First-principles data

Crystal, Symmetry, Functional, Result
rocksalt zirconium(IV) carbide, Fm-3m, PW91, "near-Fermi-level density of states (DOS, window half-width ≈ 0.2 eV) 0.152 states/eV per atom; average Fermi velocity 5.632 10⁵ m/s"
TiTaSi4, Amm2, DFT-PBEsol, "near-Fermi-level density of states (DOS, window half-width ≈ 0.2 eV) 0.429 states/eV per atom"